Simulation summary

According to GGA-PBEsol, TiRu2RhAl2 in P4mm has a formation enthalpy of -0.83 eV atom⁻¹.
According to HSE, rhombohedral ordered InP0.75Sb0.25 in R3m has a formation enthalpy of -0.26 eV atom⁻¹.
According to r²SCAN+D3(BJ), rhombohedral AlTe in R3m has a formation enthalpy of -0.43 eV atom⁻¹.
At the GGA-PBEsol level, YScAsTe in R3m shows a formation enthalpy of -1.44 eV atom⁻¹.
According to DFT-LDA, orthorhombic GaAu2Pd in Fmmm (remark: doubtful: it includes the strain energy of another functional's geometry) has a formation enthalpy of -0.29 eV atom⁻¹.
At the SevenNet-0 (machine-learned potential) level, InGa2AlSb4 in R3m shows a formation enthalpy of -0.14 eV atom⁻¹.
According to HSE, InAl3BiAs3 in Pm has a formation enthalpy of -0.38 eV atom⁻¹.
At the r²SCAN level, rhombohedral GaIn4As2Sb3 in R3m shows a formation enthalpy of -0.27 eV atom⁻¹.
At the HSE level, InGa5N5Sb in P3m1 shows a formation enthalpy of -0.22 eV atom⁻¹.
At the DFT-LDA level, tetragonal ordered Sc0.5Ga0.5N in P4/nmm shows a formation enthalpy of -1.31 eV atom⁻¹.
According to HSE, Ca2IrRhN2 in Pmmm has a formation enthalpy of -0.62 eV atom⁻¹.
At the MACE-MPA-0 (machine-learned potential) level, PdCuAsO in P4/nmm shows a formation enthalpy of -0.32 eV atom⁻¹.
According to GGA-PBEsol, ScAuS2 in R-3m has a formation enthalpy of -1.21 eV atom⁻¹.
According to GGA-PBEsol, trigonal ZnLiCsF6 in P312 has a formation enthalpy of -2.00 eV atom⁻¹.
At the HSE level, orthorhombic Cu3AgNi in Imm2 shows a formation enthalpy of 0.12 eV atom⁻¹.
According to SevenNet-0 (machine-learned potential), YRhH6 in R-3m has a formation enthalpy of -0.41 eV atom⁻¹.